Calculated properties

When a CuInP2S6-type monolayer of AgBiP2Se6 (relaxed from a polar start, dipole pointing up) is calculated with DFT-r2SCAN (remark: the same calculation in r2SCAN+rVV10 missed its lab check; it has no polar well), the height of the mobile cation above the layer's middle is 0.08 Å.
When AgAlP2S6 (monolayer, CuInP2S6-type) (relaxed from a polar starting point, upward polarization) is calculated with DFT (LDA) (remark: the same calculation in r2SCAN+rVV10 missed its lab check; it has no polar well), the height of the mobile cation above the layer's middle is 0.001 Å.